DFT results

## 3R-ScAgO2, (11-20) surface plane, thickness t = 6.4 Å
r2SCAN+D3(BJ) results
EA: 2.43 eV

## NiBi2F8, neutral F vacancy (next to 2 Ni) in a sheet, 33-atom cell
PBEsol results
EA: 4.99 eV

## K2HgSnSe4 [I-42m], (001) surface plane, thickness t = 10.4 Å
r2SCAN results
EA: 5.52 eV

## CsNaPo [P4/nmm], (100) surface plane, thickness t = 10.7 Å
HSE06 results
EA: 1.91 eV